| Formula | Space group | Method | Small-sphere absorption in water over the 400–700 nm range [μm²/μm³] | Small-sphere absorption in water over the 700–1350 nm range [μm²/μm³] |
|---|---|---|---|---|
| Ga₂Hf₅N₃ | R3̄m, No. 166 | r²SCAN | 14 | 4.9 |
| BaPtZn₂P | I4mm, No. 107 | r²SCAN | 14 | 10 |
| La₂ZnSb₄ | P4̄m2, No. 115 | r2SCAN+rVV10 | 12 | 8.4 |
| YPd2Ga | R-3m | r²SCAN | 29 | 5.1 |
| Ba₂In₄Ga₃Sn | P4̄m2, No. 115 | r²SCAN | 12 | 4.4 |
| ZrPd₂Au | Pmmn, No. 59 | r²SCAN | 11 | 6.2 |
| Sc₃Ga₄Ge₂ | P6̄2m, No. 189 | r²SCAN | 11 | 3.3 |
| Ca₂Ir₄SnGe₃ | P4̄m2, No. 115 | r²SCAN | 20 | 5.5 |
| Ni₇As₂Te | I4/mmm, No. 139 | r²SCAN | 19 | 6.6 |
| Ca2LaIn3 | Cmmm | r²SCAN | 19 | 5.7 |
| ordered Ag₂In₀.₅Ga₀.₅ | C2/m, No. 12 | r²SCAN | 14 | 3.0 |
| Ni4Pt5Zn | P4/mmm | r²SCAN | 14 | 3.6 |